Computed values

Y3Au4Si4 (yttrium gold silicide) (space group Immm) by r2SCAN -> ΔHf -0.75 eV per atom
Cs3RbAu2Bi2 (space group Pm) by r2SCAN+rVV10 -> ΔHf -0.52 eV per atom
Sr2AgFe2N3 (strontium silver iron nitride) (space group C2/c) by r2SCAN -> ΔHf -0.55 eV per atom
Nb-Mn-Ru compound Nb2MnRu (space group Fm-3m) by r2SCAN -> ΔHf -0.09 eV per atom
RbPdSe (space group C2/m) by r2SCAN+rVV10 -> ΔHf -0.79 eV per atom
Zn-Ga compound ZnGa (space group P4/mmm) by r2SCAN -> ΔHf 0.10 eV per atom
SrAg2In2 (space group I4/mmm) by r2SCAN -> ΔHf -0.32 eV per atom
K3CeU2S6 (potassium cerium uranium sulfide) (space group C2/m) by r2SCAN+rVV10 -> ΔHf -1.90 eV per atom